- gas-phase reaction ZrEt(NMe2)3 → ZrH(NMe2)3 + C2H4: ωB97M(2)//PBE0-D3(BJ) (remark: not checked against measurements) enthalpy of reaction at 298 K 113.3 kJ mol⁻¹
- the gas-phase dissociative electron attachment e⁻ + BCl(OH)2 → B(OH)2⁻ + Cl: ωB97M-V//ωB97X-D3(BJ) (remark: not checked against measurements) thermodynamic threshold energy at 0 K 4.73 eV
- clean C54 TiSi₂(001) surface, Cl atom (bonded to 2 Ti of the surface) of reacted HCl (split into Cl (on Ti) and H (on Si and Ti)), areal coverage of 0.64 per square nanometer: RPBE ΔSCF on r2SCAN+rVV10 geometries (remark: its lab check passed, but had no case like this; the thin slab distorts; the surface is metastable, as it has a lower form; includes a rearrangement of the slab; other products may be lower) Cl 2p3/2 core-level binding energy relative to E_F (calibrated against one experimental peak) 198.76 eV
- the reaction Ti(N(CH3)2)2Cl* + AlH3Cl* → TiH(N(CH3)2)2Cl* + AlH2Cl* on Al-terminated Al3Ti(110): rev-vdW-DF2 length of the breaking Al-H bond in the transition state 2.48 Å, Ti-H bond length in the transition state (forming bond) 2.96 Å, ν_imag of the transition state (magnitude, slab frozen) 281 cm-1, Q_ads^TS (Bader, net) -2.61 e, ZPE(TS) − ZPE(reactant state) -0.02 eV
- ZnF2(110), reaction Zn(CO)* + 2 F* → Zn vacancy + ZnF2(CO)(g) at a top Zn atom (originally bonded to 5 F), 1.65 nm² cell: ωB97M-V//r2SCAN+rVV10 (remark: not checked against measurements) energy to desorb the etch product 4.20 eV
- layered hexagonal AlN doped with 33.3 cat% Sc, held flat, epitaxially strained to the (0001) plane of the wurtzite phase at -3% biaxial strain, single Al₃₂Sc₁₆N₄₈ SQS: HSE06 on r2SCAN+rVV10 geometries (remark: this method missed its lab check) computed band gap (counting any defect levels) 2.6 eV
- RuSi (space group Pm3̄m, cubic), off-center O on the Ru site: RPBE (remark: not checked against measurements) formation energy above that of the most favorable O site, at the Ru-rich extreme where the formation energy of a native defect falls to zero 0.00 eV, formation energy above that of the most favorable O site, at the Si-rich extreme where the formation energy of a native defect falls to zero 0.00 eV, ΔE_f relative to the most stable O site (midpoint chemical potentials) 0.00 eV
- (101) surface of α-cristobalite SiO₂ with a single-silanol density of 4.9 nm⁻², O atom (in C4H12NO3Si; bonded to H and O; accepting 2 H bonds from O, donating an H bond to O) of the adsorbed product of the step O-SiMe2(NMe2)* + O3 → O-SiMe2(NMeCH2-OOOH)* (earlier: SiMe2(NMe2)2 binds at O-H and loses NMe2 as HNMe2), areal coverage of 0.61 per square nanometer: r2SCAN ΔSCF on r2SCAN+rVV10 geometries (remark: not checked against measurements; the product may have lower forms) ΔBE_initial(O 1s) vs O bonded to O in gas-phase O₃ -0.62 eV
- the gas-phase dissociation C2F⁺ → CF + C⁺, parent molecule: fluoroethynyl radical: ωB97M-V//ωB97X-D3(BJ) (remark: not checked against measurements) D(0 K) 5.54 eV
- transformation of surface-bound MoO₂(NH)Cl₂ into surface-bound MoO₂(HCl)NCl on the Mo/N-terminated (001) facet of β-phase Mo₂N: harmonic transition-state theory on rev-vdW-DF2 (remark: this method missed its lab check on barriers; no saddle was found on the path) log₁₀ of the forward rate constant k_f (s⁻¹) at 200 °C 0.7, log₁₀ of the forward rate constant k_f (s⁻¹) at 300 °C 3.0, log₁₀ of the forward rate constant k_f (s⁻¹) at 400 °C 4.7
- the reaction Rh(acac)3(g) + Al(CH3)3(g) → RhAl(s) + 6 C2H4(g) + 6 CO(g) + 3 H2(g), acac: acetylacetonate: rev-vdW-DF2 (remark: this method missed its lab check, putting depositions too far uphill) electronic energy of reaction 9.77 eV, reaction free energy at 200 °C with each gas at 1 bar -0.72 eV, reaction free energy at 300 °C with each gas at 1 bar -2.63 eV, reaction free energy at 400 °C with each gas at 1 bar -4.51 eV
- a-HfO₂ (6.7 OH/nm²), methoxo(methyl)bis(methylcyclopentadienyl)hafnium adsorbed on a full inhibitor layer of (dimethylamino)trimethylsilane (bound by SiMe3(NMe2) + H* → SiC3H9* + C2H7N; 2.5 per nm²), cell footprint 1.19 nm²: transition-state theory on ωB97M-V//r2SCAN+rVV10 (remark: not checked against measurements; one patch of a glass that a learned potential made; with estimated vibrations) Arrhenius E_a for molecular desorption at 250 °C 0.91 eV, log10 of the rate coefficient for molecular desorption in s⁻¹ at 150 °C 7.9, log10 of the rate coefficient for molecular desorption in s⁻¹ at 250 °C 10.0, log10 of the rate coefficient for molecular desorption in s⁻¹ at 350 °C 11.4